DFT results

Formula; Symmetry; Case; Theory; Remark; Result
trigonal Ti2Mo2S7Te; P3m1; point defect V_S⁰ (site 4 of 7), 36-atom cell; HSE06+D3(BJ); -; "N(E) within ~0.4 eV of E_F 0.256 states/eV per atom; DOS spin polarization near E_F 27.79 %; largest atomic spin magnetic moment 0.539 Bohr magnetons"
HfSn4S2Se8; P3m1; P substituting for S (site 2 of 2), 25% P; vdW-DF2; doubtful: the cells may differ in a second way, such as a distortion that only some of them made, so their differences needn't come from the stated change; theoretical gap between the highest occupied and lowest unoccupied levels 0.000 eV
monoclinic Bi5SbS2Te7; Cm; two-dimensional crystal, 1 layer; r2SCAN+D3(BJ); -; "⟨d_NN⟩ 2.939 angstrom; separation of the outermost nuclei along the surface normal 7.712 angstrom; a-axis lattice constant 4.270 angstrom; lattice constant b 22.16 angstrom"
trigonal Ni2AgIn2; P-3m1; (0001) surface, 10.4 Å film; PBEsol; -; N(E) within ~0.2 eV of E_F 0.603 states/eV per atom
Zr4CoGa; P4/mcc; neutral Zr-on-Ga antisite, 24-atom cell; r²SCAN; -; "average nearest-neighbor outward relaxation at the defect site 0.074 angstrom; maximum host-atom displacement 0.088 angstrom"
orthorhombic PtAuGa2; Pmc21; -; r2SCAN+SOC; -; N(E) within ~0.2 eV of E_F 0.259 states/eV per atom
MgInSnBi; P4mm; (110) surface, 7.3 Å film; r²SCAN; -; N(E) within ~0.2 eV of E_F 0.511 states/eV per atom
orthorhombic MoCo5Pt6; Immm; (001) surface, 17.0 Å film; PBEsol; -; total magnetic moment per atom 0.75 μB per atom
orthorhombic Co3Ni3Si4; Pmm2; point defect V_Si⁰ (site 2 of 4), 30-atom cell; r2SCAN+rVV10; -; "N(E) within ~0.4 eV of E_F 0.620 states/eV per atom; DOS spin polarization near E_F -30.20 %; total magnetic moment per cell 10.43 Bohr magnetons; largest atomic spin magnetic moment 1.389 Bohr magnetons"
tetragonal Bi2O2Te; I4/mmm; -; PBEsol; -; N(E) within ~0.4 eV of E_F 0.073 states/eV per atom
tetragonal Sr2CoTcO6; I4/m; -; HSE06; "not the ground state; doubtful"; theoretical energy band gap 0.97 eV
monoclinic KLiMgO2; C2/m; -; HSE06; -; atomic volume 13.0 Å^3/atom